{"compound": "monoclinic Cr2TiTe4", "space_group": "C2/m", "method": "r²SCAN", "width of the hyperbolic range of photon energy [eV]": 0.00, "chroma C*": 5, "lightness L*": 63, "redness a*": 0.00, "yellowness b*": -5, "share of sunlight that a flat surface absorbs [%]": 61}
{"compound": "YN", "space_group": "Fm-3m", "system": "temperature: 300", "method": "Boltzmann equation in PET-MAD, on a structure that the potential relaxed and DFT didn't", "share of the lattice thermal conductivity that is tunnelling between modes at 300 K by the Boltzmann equation in a learned potential [%]": 0.95, "share of the heat-carrying phonons' scattering that is by four-phonon collisions at 300 K by the Boltzmann equation in a learned potential [%]": 7.8, "free path beyond which half of the heat is carried at 300 K by the Boltzmann equation in a learned potential [nm]": 36.3, "lattice thermal conductivity along a at 300 K by the Boltzmann equation in a learned potential [W/(m K)]": 16.68, "lattice thermal conductivity along b at 300 K by the Boltzmann equation in a learned potential [W/(m K)]": 16.68, "lattice thermal conductivity along c at 300 K by the Boltzmann equation in a learned potential [W/(m K)]": 16.68}